r²SCAN with semicore states predicts that an O atom (bonded to 2 In and 2 Zn at 2.05 to 2.16 Å) in amorphous phase of InGaZnO4 (270 K/ps quench) (quenched sample no. 4, free of defects) (remark: such values missed their lab check; a learned potential made the glass) has a nuclear quadrupole coupling constant C_Q of ¹⁷O of 3.30 MHz.